DFT results

- (110)-oriented MgZrNi₂ surface (space group Fm3̄m), 4.4-Å-thick slab: LDA (remark: doubtful: it includes the strain energy of another functional's geometry) surface energy 1.64 J m⁻²
- (100)-oriented ThCuAsO surface (space group P4/nmm), 3.9-Å-thick slab: PBEsol surface energy 1.25 J m⁻²
- Au (space group Fm-3m), (10-10) surface, 11.1 Å film: TM (remark: doubtful: it includes the strain energy of another functional's geometry) surface energy 1.36 J m⁻² [expt.: Au (fcc, Fm-3m): mean surface energy 1.4 J/m²]
- (100)-oriented LaBi₃ surface (space group I4/mmm), 7.1-Å-thick slab: r2SCAN+SOC (remark: doubtful: it includes the strain energy of another functional's geometry) surface energy 0.54 J m⁻²
- (101)-oriented Ti₅WCo₄ surface (space group P4/mmm), 11.8-Å-thick slab: r2SCAN surface energy 2.83 J m⁻²
- NiSe (space group P42/mnm), (110) surface, 9.1 Å film: r2SCAN surface energy 1.24 J m⁻²
- CuHgInTe3 (space group Cm), (010) surface, 11.1 Å film: r2SCAN surface energy 0.27 J m⁻²
- (111)-oriented L12 USn₃ surface, 7.9-Å-thick slab: MACE-MPA-0 (machine-learned potential) (remark: not the ground state) surface energy 0.71 J m⁻²
- (112̄0)-oriented AlB₃As₄ surface (space group R3m), 3.5-Å-thick slab: PET-MAD-S 1.6 (machine-learned potential) surface energy 0.71 J m⁻²
- CaIn2Ir4Sn4 (space group I-42m), (001) surface, 4.8 Å film: SevenNet-l3i5 (machine-learned potential) surface energy 0.76 J m⁻²
- (100)-oriented Rb₂MgHF₃ surface (space group Immm), 8.1-Å-thick slab: r2SCAN+rVV10 surface energy 0.48 J m⁻²
- (010)-oriented Bi₄S₅Se surface (space group C2/m), 4.0-Å-thick slab: LDA (remark: doubtful: it includes the strain energy of another functional's geometry) surface energy 0.33 J m⁻²
- (100)-oriented La₂SbTe₃ surface (space group P4/nmm), 4.4-Å-thick slab: MACE-MPA-0 (machine-learned potential) surface energy 0.47 J m⁻²
- MgYPdAg (space group F-43m), (110) surface, 21.6 Å film: HSE06 (remark: doubtful: it includes the strain energy of another functional's geometry) surface energy 0.95 J m⁻²
- (100)-oriented TaCo₂Al₅ surface (space group I4/mmm), 3.9-Å-thick slab: PBEsol+SOC (remark: doubtful: it includes the strain energy of another functional's geometry) surface energy 2.34 J m⁻²
- (100)-oriented BaIrAs₂ surface (space group Cmcm), 11.5-Å-thick slab: HSE06 (remark: doubtful: it includes the strain energy of another functional's geometry) surface energy 0.86 J m⁻²
- Na4SnSe4 (space group P-421c), (001) surface, 10.9 Å film: HSEsol (remark: doubtful: it includes the strain energy of another functional's geometry) surface energy 0.35 J m⁻²
- (001)-oriented NiAu surface (space group P4/nmm), 13.9-Å-thick slab: r2SCAN+rVV10 (remark: doubtful) surface energy 1.32 J m⁻²
- (101)-oriented RuAl₂ surface (space group I4/mmm), 11.7-Å-thick slab: PBEsol surface energy 2.48 J m⁻²
- NaHgSe (space group C2/m), (010) surface, 8.0 Å film: HSE06 surface energy 0.19 J m⁻²
- Ti2WCu (space group P4/mmm), (110) surface, 6.7 Å film: r2SCAN+SOC surface energy 2.35 J m⁻²
- Ti2MoGe6 (space group C222), (001) surface, 6.7 Å film: LDA surface energy 1.88 J m⁻²
- (110)-oriented Hf₃MnN surface (space group Cmcm), 6.2-Å-thick slab: PBEsol surface energy 2.25 J m⁻²
- (100)-oriented Y₃ZnN surface (space group Cmcm), 7.0-Å-thick slab: BEEF-vdW (remark: doubtful: it includes the strain energy of another functional's geometry) surface energy 1.16 J m⁻²